Computed values

La4Mg5Ge6 (#36) by DFT (r2SCAN) => reflectance at a wavelength of 450 nm 50 %, reflectance at a wavelength of 550 nm 51 %, reflectance at a wavelength of 633 nm 51 %, reflectance at a wavelength of 650 nm 51 %
Ce3Ir2B2N3 (#139) by DFT (r2SCAN) => reflectance at a wavelength of 450 nm 39 %, reflectance at a wavelength of 550 nm 37 %, reflectance at a wavelength of 633 nm 38 %, reflectance at a wavelength of 650 nm 37 %
Co2Sc3B2N3 (#139) by DFT (r2SCAN) => reflectance at a wavelength of 450 nm 37 %, reflectance at a wavelength of 550 nm 40 %, reflectance at a wavelength of 633 nm 36 %, reflectance at a wavelength of 650 nm 37 %
CuAu5 (#12) by DFT (r2SCAN) => reflectance at a wavelength of 450 nm 47 %, reflectance at a wavelength of 550 nm 56 %, reflectance at a wavelength of 633 nm 75 %, reflectance at a wavelength of 650 nm 81 %
Zr2Ga3Al3 (#47) by DFT (r2SCAN) => reflectance at a wavelength of 450 nm 52 %, reflectance at a wavelength of 550 nm 47 %, reflectance at a wavelength of 633 nm 52 %, reflectance at a wavelength of 650 nm 53 %
Ti2NiRh5 (Pbam) by DFT (r2SCAN) => reflectance at a wavelength of 450 nm 72 %, reflectance at a wavelength of 550 nm 63 %, reflectance at a wavelength of 633 nm 65 %, reflectance at a wavelength of 650 nm 65 %
CaCu2Si (#194) by DFT (r2SCAN) => reflectance at a wavelength of 450 nm 40 %, reflectance at a wavelength of 550 nm 52 %, reflectance at a wavelength of 633 nm 64 %, reflectance at a wavelength of 650 nm 65 %
LaTeS (#129) by r2SCAN+rVV10 => reflectance at a wavelength of 450 nm 20 %, reflectance at a wavelength of 550 nm 38 %, reflectance at a wavelength of 633 nm 48 %, reflectance at a wavelength of 650 nm 49 %
CsCl-type ScPd by DFT (r2SCAN) => reflectance at a wavelength of 450 nm 21 %, reflectance at a wavelength of 550 nm 41 %, reflectance at a wavelength of 633 nm 60 %, reflectance at a wavelength of 650 nm 63 %
LaIrIn4 (Pmma) by DFT (r2SCAN) => reflectance at a wavelength of 450 nm 52 %, reflectance at a wavelength of 550 nm 61 %, reflectance at a wavelength of 633 nm 59 %, reflectance at a wavelength of 650 nm 59 %
Ba2CuAu6Bi (#12) by DFT (r2SCAN) => reflectance at a wavelength of 450 nm 50 %, reflectance at a wavelength of 550 nm 58 %, reflectance at a wavelength of 633 nm 60 %, reflectance at a wavelength of 650 nm 61 %
Co4Pd3 (I4/mmm) by DFT (r2SCAN) => reflectance at a wavelength of 450 nm 63 %, reflectance at a wavelength of 550 nm 72 %, reflectance at a wavelength of 633 nm 75 %, reflectance at a wavelength of 650 nm 76 %
La2RhPd3Sn4 (#115) by DFT (r2SCAN) => reflectance at a wavelength of 450 nm 35 %, reflectance at a wavelength of 550 nm 52 %, reflectance at a wavelength of 633 nm 54 %, reflectance at a wavelength of 650 nm 55 %
CaYPtCu (F-43m) by DFT (r2SCAN) => reflectance at a wavelength of 450 nm 34 %, reflectance at a wavelength of 550 nm 43 %, reflectance at a wavelength of 633 nm 51 %, reflectance at a wavelength of 650 nm 51 %
BaMg5Al2 (Immm) by DFT (r2SCAN) => reflectance at a wavelength of 450 nm 69 %, reflectance at a wavelength of 550 nm 68 %, reflectance at a wavelength of 633 nm 64 %, reflectance at a wavelength of 650 nm 63 %
GaHfS (P4/nmm) by DFT (r2SCAN) => reflectance at a wavelength of 450 nm 34 %, reflectance at a wavelength of 550 nm 42 %, reflectance at a wavelength of 633 nm 40 %, reflectance at a wavelength of 650 nm 41 %
Sr2ZnIn (#123) by DFT (r2SCAN) => reflectance at a wavelength of 450 nm 63 %, reflectance at a wavelength of 550 nm 58 %, reflectance at a wavelength of 633 nm 59 %, reflectance at a wavelength of 650 nm 59 %
BaCa4Ge3 (#123) by DFT (r2SCAN) => reflectance at a wavelength of 450 nm 48 %, reflectance at a wavelength of 550 nm 38 %, reflectance at a wavelength of 633 nm 36 %, reflectance at a wavelength of 650 nm 37 %
FeCoIr2 (P4/mmm) by DFT (r2SCAN) => reflectance at a wavelength of 450 nm 71 %, reflectance at a wavelength of 550 nm 74 %, reflectance at a wavelength of 633 nm 72 %, reflectance at a wavelength of 650 nm 72 %
ScMnCo4 (#216) by DFT (r2SCAN) => reflectance at a wavelength of 450 nm 57 %, reflectance at a wavelength of 550 nm 57 %, reflectance at a wavelength of 633 nm 63 %, reflectance at a wavelength of 650 nm 64 %
Sc3Pd3In2Sn (#38) by DFT (r2SCAN) => reflectance at a wavelength of 450 nm 47 %, reflectance at a wavelength of 550 nm 56 %, reflectance at a wavelength of 633 nm 55 %, reflectance at a wavelength of 650 nm 56 %
Ta2Nb2Mn (#139) by DFT (r2SCAN) => reflectance at a wavelength of 450 nm 57 %, reflectance at a wavelength of 550 nm 59 %, reflectance at a wavelength of 633 nm 61 %, reflectance at a wavelength of 650 nm 62 %
NiIrZnGa (#216) by DFT (r2SCAN) => reflectance at a wavelength of 450 nm 49 %, reflectance at a wavelength of 550 nm 52 %, reflectance at a wavelength of 633 nm 54 %, reflectance at a wavelength of 650 nm 54 %
UAuGe (#194) by DFT (r2SCAN) => reflectance at a wavelength of 450 nm 45 %, reflectance at a wavelength of 550 nm 50 %, reflectance at a wavelength of 633 nm 52 %, reflectance at a wavelength of 650 nm 51 %
Y6ZnAl5 (#65) by DFT (r2SCAN) => reflectance at a wavelength of 450 nm 58 %, reflectance at a wavelength of 550 nm 61 %, reflectance at a wavelength of 633 nm 61 %, reflectance at a wavelength of 650 nm 62 %
LaPdBeN (#129) by DFT (r2SCAN) => reflectance at a wavelength of 450 nm 36 %, reflectance at a wavelength of 550 nm 35 %, reflectance at a wavelength of 633 nm 36 %, reflectance at a wavelength of 650 nm 38 %
ScMo3 (#71) by DFT (r2SCAN) => reflectance at a wavelength of 450 nm 58 %, reflectance at a wavelength of 550 nm 63 %, reflectance at a wavelength of 633 nm 64 %, reflectance at a wavelength of 650 nm 64 %
Pa2RhC2 (#139) by DFT (r2SCAN) => reflectance at a wavelength of 450 nm 50 %, reflectance at a wavelength of 550 nm 52 %, reflectance at a wavelength of 633 nm 48 %, reflectance at a wavelength of 650 nm 47 %
dimolybdenum nitride (Mo2N) (#60) by DFT (r2SCAN) => reflectance at a wavelength of 450 nm 54 %, reflectance at a wavelength of 550 nm 56 %, reflectance at a wavelength of 633 nm 60 %, reflectance at a wavelength of 650 nm 61 %
InZrSe2 (#164) by r2SCAN+rVV10 => reflectance at a wavelength of 450 nm 33 %, reflectance at a wavelength of 550 nm 41 %, reflectance at a wavelength of 633 nm 34 %, reflectance at a wavelength of 650 nm 32 %
ScTiIr (#189) by DFT (r2SCAN) => reflectance at a wavelength of 450 nm 48 %, reflectance at a wavelength of 550 nm 45 %, reflectance at a wavelength of 633 nm 46 %, reflectance at a wavelength of 650 nm 46 %
Ti3Mo2In (#123) by DFT (r2SCAN) => reflectance at a wavelength of 450 nm 52 %, reflectance at a wavelength of 550 nm 52 %, reflectance at a wavelength of 633 nm 55 %, reflectance at a wavelength of 650 nm 55 %